Simulation summary

With r²SCAN, we obtain for tetragonal InRh4Fe3 [P4/mmm] a plasma frequency of 4.37 eV, a √⟨v_F²⟩ of 4.07 ×10⁵ m/s, a ρ_0λ product of 16.0 ×10⁻¹⁶ Ω m², a lowest plasma frequency ω_p of 4.34 eV, a maximum plasma frequency of 4.45 eV and an electrical resistivity times electron mean free path (ρ·λ) for transport along the best axis of 15.4 ×10⁻¹⁶ Ω m².